Computed values

We ran PET-MAD corrected by r2SCAN+U, by classical dynamics on CaTiO₃ in R3̄c (element: O, temperature: 1200, vacancies: 2) and found that its log10 of O's tracer diffusion coefficient (or its upper limit) at 1200 K with 2% of its sites empty, in dynamics under a potential corrected by DFT is -6.49 cm²/s, its log ionic conductivity of O (or its upper limit) at 1200 K with 2% of its sites empty is -0.80 log₁₀ of S/cm and its activation energy of O's diffusion with 2% of its sites empty, in dynamics under a potential corrected by DFT is 0.49 eV.
When La₃Bi₅O₁₂ in P1 (element: O, temperature: 1200, vacancies: 2) is calculated with PET-MAD corrected by r2SCAN+U, by classical dynamics, the log10 of O's tracer diffusion coefficient (or its upper limit) at 1200 K with 2% of its sites empty, in dynamics under a potential corrected by DFT is -6.10 cm²/s and the log ionic conductivity of O (or its upper limit) at 1200 K with 2% of its sites empty is -0.79 log₁₀ of S/cm.
When geikielite (MgTiO₃) (element: O, temperature: 1200, vacancies: 2) is calculated with PET-MAD corrected by r2SCAN+U, by classical dynamics (remark: from simulated cells that differ widely), the log10 of O's tracer diffusion coefficient (or its upper limit) at 1200 K with 2% of its sites empty, in dynamics under a potential corrected by DFT is -7.94 cm²/s, the log ionic conductivity of O (or its upper limit) at 1200 K with 2% of its sites empty is -2.40 log₁₀ of S/cm and the activation energy of O's diffusion with 2% of its sites empty, in dynamics under a potential corrected by DFT is 0.84 eV.
We ran PET-MAD corrected by r2SCAN, by classical dynamics on alpha'-Sr₂SiO₄ (remark: an upper limit) and found that its log10 of O's tracer diffusion coefficient (or its upper limit) at 1200 K with 2% of its sites empty, in dynamics under a potential corrected by DFT is -8.35 cm²/s and its log ionic conductivity of O (or its upper limit) at 1200 K with 2% of its sites empty is -2.98 log₁₀ of S/cm.
When Ba₃Ti₃O₆(BO₃)₂ in P6̄2m (element: O, temperature: 1200, vacancies: 2) is calculated with PET-MAD corrected by r2SCAN, by classical dynamics (remark: an upper limit), the log10 of O's tracer diffusion coefficient (or its upper limit) at 1200 K with 2% of its sites empty, in dynamics under a potential corrected by DFT is -8.19 cm²/s and the log ionic conductivity of O (or its upper limit) at 1200 K with 2% of its sites empty is -2.55 log₁₀ of S/cm.
We ran PET-MAD corrected by r2SCAN+U, by classical dynamics on HfTi3O8 in P-4m2 (element: O, temperature: 1200, vacancies: 2) (remark: from simulated cells that differ widely) and found that its log10 of O's tracer diffusion coefficient (or its upper limit) at 1200 K with 2% of its sites empty, in dynamics under a potential corrected by DFT is -7.31 cm²/s, its log ionic conductivity of O (or its upper limit) at 1200 K with 2% of its sites empty is -1.06 log₁₀ of S/cm and its activation energy of O's diffusion with 2% of its sites empty, in dynamics under a potential corrected by DFT is 0.73 eV.
We ran PET-MAD corrected by r2SCAN+U, by classical dynamics on BaMgO₂ in P3₁21 (element: O, temperature: 1200, vacancies: 2) (remark: an upper limit) and found that its log10 of O's tracer diffusion coefficient (or its upper limit) at 1200 K with 2% of its sites empty, in dynamics under a potential corrected by DFT is -8.04 cm²/s and its log ionic conductivity of O (or its upper limit) at 1200 K with 2% of its sites empty is -2.68 log₁₀ of S/cm.
We ran PET-OMat corrected by r2SCAN, by classical dynamics on SmBO₃ in C2/c (element: O, temperature: 1200, vacancies: 2) and found that its log10 of O's tracer diffusion coefficient (or its upper limit) at 1200 K with 2% of its sites empty, in dynamics under a potential corrected by DFT is -6.83 cm²/s, its log ionic conductivity of O (or its upper limit) at 1200 K with 2% of its sites empty is -1.54 log₁₀ of S/cm and its activation energy of O's diffusion with 2% of its sites empty, in dynamics under a potential corrected by DFT is 0.69 eV.